CoNiPd₂ [No. 65], Zn-on-Ni substitution, 1 in 8; r2SCAN (remark: doubtful: the cell isn't fully relaxed); D(E) averaged from about 0.4 eV below to about 0.4 eV above E_F 0.888 states/eV per atom; spin polarisation in the vicinity of the Fermi level -68.59 %; total spin moment per cell 27.79 μ_B; maximum site-projected spin moment 2.215 μ_B
Ge₂La₂Pd₅ [No. 123], neutral vacancy on the Pd sublattice (14-fold site), 36-atom cell; BEEF-vdW; D(E) averaged from about 0.4 eV below to about 0.4 eV above E_F 0.509 states/eV per atom
CdSn7O8 [Pmm2], neutral O vacancy (site 2 of 5), 32-atom cell; r2SCAN (remark: doubtful: the average over energy may be far from the value at the Fermi level itself, and can even change the other way); D(E) averaged from about 0.4 eV below to about 0.4 eV above E_F 0.069 states/eV per atom
Al₂CuRh [No. 225], Si-on-Al substitution, 1 in 16; r2SCAN+SOC; D(E) averaged from about 0.4 eV below to about 0.4 eV above E_F 0.348 states/eV per atom
Cr₆HfP₄ [No. 187], As-on-P substitution (6-fold site), 1 in 12; PBEsol (remark: doubtful); D(E) averaged from about 0.4 eV below to about 0.4 eV above E_F 0.887 states/eV per atom; spin polarisation in the vicinity of the Fermi level 5.19 %; total spin moment per cell 1.486 μ_B; maximum site-projected spin moment 1.075 μ_B
MoSiV₂ [No. 40]; LDA; D(E) averaged from about 0.4 eV below to about 0.4 eV above E_F 0.846 states/eV per atom
chromium monocarbide (CrC) [No. 63]; mBEEF; D(E) averaged from about 0.4 eV below to about 0.4 eV above E_F 0.547 states/eV per atom
Pd₈Pt₂Sn [No. 2], neutral vacancy on the Pt sublattice, 33-atom cell; HSE06; D(E) averaged from about 0.4 eV below to about 0.4 eV above E_F 0.824 states/eV per atom
BiS₂SbSc₄ [No. 15]; r2SCAN+SOC; D(E) averaged from about 0.4 eV below to about 0.4 eV above E_F 0.484 states/eV per atom
BiPd₅Zn [No. 123]; MS1; D(E) averaged from about 0.4 eV below to about 0.4 eV above E_F 0.559 states/eV per atom
C₄NTi₈ [No. 166], Mn-on-Ti substitution (4-fold site), 1 in 16; PBEsol; D(E) averaged from about 0.4 eV below to about 0.4 eV above E_F 0.524 states/eV per atom; spin polarisation in the vicinity of the Fermi level 4.27 %; total spin moment per cell 1.26 μ_B; maximum site-projected spin moment 1.059 μ_B
AgInLaMg [No. 216]; r2SCAN+SOC; D(E) averaged from about 0.4 eV below to about 0.4 eV above E_F 0.393 states/eV per atom